DFT results

formula  case  method  remark  result
non-crystalline In–Ga–Zn oxide with [In]:[Ga]:[Zn] = 2:1:2  O atom (bonded to 2 In, 1 Ga and 1 Zn; 3.57 Å from the defect) at an O vacancy (charge +2; the missing O was bonded to 2 In and 2 Zn; nearest metals Zn at 1.8 Å, In at 2.3 Å, Zn at 2.9 Å, In at 2.9 Å and Zn at 3.2 Å)  r2SCAN  such values missed their lab check; a learned potential made the glass  oxygen-17 quadrupolar coupling C_Q -3.79 MHz; asymmetry parameter of the nuclear quadrupole interaction 0.69
bare Ru(0001) surface  surface Ru atom (bonded to 9 Ru, and to Cl of the adsorbate; level with the adsorbate-free surface's top heavy atom; one of 3 alike) beside reacted HCl (split into Cl (on Ru) and H (on Ru)), adsorbed at a surface density of 0.99 × 10¹⁴ per cm²  PBEsol ΔSCF on r2SCAN+rVV10 geometries  other products may be lower  Ru 3d5/2 BE (vs. EF, one-point calibration to experiment) 279.77 eV; XPS chemical shift of Ru 3d5/2 from the substrate component -0.22 eV